Q: What does LDA on r²SCAN+rVV10 geometries give for a freestanding (001)-oriented antipolar Pbca HfO2 thin film with a thickness of 6 cation layers (indexed on a 10.0 × 5.2 × 5.0 Å cell, at -1.5% biaxial strain, bare) (remark: not checked against measurements; it may have no barrier to the lower form; only metastable)?
A: The surface energy (mean of both faces, relative to the equally strained crystal) is 2.1 J/m², the E_rel (ref. bulk m-phase, P21/c, at zero strain) is 575.0 meV per cation and the magnitude of the vacuum-level offset between the two faces is 0.00 eV.

Q: What does PBEsol on r²SCAN+rVV10 geometries give for a substrate-free Hf0.5Zr0.5O2 film 8 cation layers thick, cut parallel to the (100) plane of the tetragonal P42/nmc crystal (indexed on a 3.6 × 3.6 × 5.2 Å cell, Hf and Zr in alternate planes, bare) (remark: not checked against measurements; it may have no barrier to the lower form; only metastable)?
A: The surface energy (mean of both faces) is 1.6 J/m² and the excess energy over the monoclinic bulk crystal (space group P21/c) is 555.1 meV per cation.

Task: estimate the LDA on r²SCAN+rVV10 geometries result for a free-standing (110) slab of zinc blende (F-43m) GaN, 10 cation layers thick (indexed on a 4.5 × 4.5 × 4.5 Å cell, 2×2 cell, with 3 H2O taken up on each face per 57 Å² cell) (remark: the same calculation in r2SCAN+rVV10 missed its lab check).
Answer: surface energy (mean of both faces, relative to the crystal and free H2O at 0 K) -0.1 J/m² and adsorption energy per H2O relative to the bare film (negative if favorable) -2.665 eV